compound	system	method	remark	log10 of an upper bound on the high-pressure rate constant in s⁻¹ at 200 °C	log10 of an upper bound on the high-pressure rate constant in s⁻¹ at 300 °C	log10 of an upper bound on the high-pressure rate constant in s⁻¹ at 400 °C
gas-phase reaction AlH2(NCO) → AlH2 + NCO	-	a collision-limit estimate on ωB97M(2)//PBE0-D3(BJ)	not checked against measurements	-39.8	-29.7	-22.6
gas-phase reaction Mo(OH)6 → Mo(OH)5 + OH	-	a collision-limit estimate on r²SCAN-D4//PBE0-D3(BJ)	not checked against measurements	-7.4	-2.8	0.5
gas-phase reaction TiBr(NMe2)3 → Ti(NMe2)3 + Br	-	a collision-limit estimate on CCSD(T)//PBE0-D3(BJ)	not checked against measurements	-30.4	-22.1	-16.3
gas-phase reaction Ba(OEt)2 → Ba(OEt) + OEt	-	a collision-limit estimate on ωB97M(2)//PBE0-D3(BJ)	not checked against measurements	-23.3	-16.0	-10.8
gas-phase reaction [InH]2 → 2 InH	-	a collision-limit estimate on ωB97M(2)//PBE0-D3(BJ)	not checked against measurements	3.4	5.5	7.0
gas-phase reaction Fe(C6H6)(cod) → Fe(C6H6) + cod	cod: 1,5-cyclooctadiene	a collision-limit estimate on r²SCAN-D4//PBE0-D3(BJ)	not checked against measurements; the functionals disagree widely	-8.3	-3.2	0.3
gas-phase reaction SiH3(SH) → SiH3 + SH	-	a collision-limit estimate on PBE0-D3(BJ)	not checked against measurements	-22.4	-15.5	-10.6
the gas-phase reaction AlEt2Cl → AlEtCl + Et	-	a collision-limit estimate on r²SCAN-D4//PBE0-D3(BJ)	not checked against measurements	-11.7	-6.1	-2.2
gas-phase reaction Hf(NMe2)3(OMe) → Hf(NMe2)2(OMe) + NMe2	-	a collision-limit estimate on ωB97M-V//PBE0-D3(BJ)	not checked against measurements	-22.7	-15.2	-10.0
the gas-phase reaction [InH2(NMe2)]2 → 2 InH2(NMe2)	-	a collision-limit estimate on r²SCAN-D4//PBE0-D3(BJ)	not checked against measurements	-1.8	1.9	4.5
gas-phase reaction [Sn(OMe)2]2 → 2 Sn(OMe)2	-	a collision-limit estimate on CCSD(T)//PBE0-D3(BJ)	not checked against measurements	0.6	3.9	6.2
gas-phase reaction ZrH3 → ZrH2 + H	-	a collision-limit estimate on r²SCAN-D4//PBE0-D3(BJ)	not checked against measurements; a ground state's spin is unsure	-16.0	-10.4	-6.5